Compound & Symmetry & System & Method & Remark & Result \\
\hline
β-gallia & - & Be on the Ga site complexed with S on the O site, charge +1, on the Ga site with 4 O at 1.84 to 1.87 Å and the O site with 3 Ga at 1.84 to 1.94 Å, atom: Be with 3 O at 1.60 to 1.65 Å and 1 S at 2.14 Å, part of the defect & DFT (r2SCAN) & - & net Bader charge on Be in the ground state 1.73 e \\
the reaction Ru(acac)3* → Ru(acac)2* + acac* on Ru(10-15) precovered with 4.1 CH3 per nm² & - & 1.69 nm² cell, acac: acetylacetonate & harmonic transition-state theory on r2SCAN+rVV10//rev-vdW-DF2 & the same calculation in rev-vdW-DF2 missed its lab check on clean surfaces' barriers; any barrier to entering the layer is left out; may be too fast, as any rise to the separated fragments isn't counted & log10 of the reactive sticking coefficient at 300 °C, neglecting site blocking by the layer 0.0 \\
alpha-arsenic(III) telluride & C2/m, no. 12 & vanadium on the As site, at the 4i position with 6 Te nearest neighbours at 2.87 Å on average & hybrid DFT (HSE06) & - & closest vanadium–tellurium distance, charge state 0 2.75 Å; off-center distance of the V dopant, charge state 0 0.13 Å; closest vanadium–tellurium distance, charge state -1 2.78 Å; off-center distance of the V dopant, charge state -1 0.13 Å \\
SiO2(101) (α-cristobalite) with 4.9 single silanols/nm², post-modified with 1.2 HCl/nm² & - & recoil ejection of H2O from the surface, H2O with 1 O-Si bond to the surface given 7.274 eV of translational energy straight out along the normal, its O starting 1.40 Å under the highest atom, single run in a 1.63 nm² cell at 0 K & r2SCAN molecular dynamics & may be off, as the trajectory didn't conserve energy well & potential energy change ΔV at 98.76 fs along the trajectory 5.53 eV; potential energy change ΔV at 121.21 fs along the trajectory 5.61 eV \\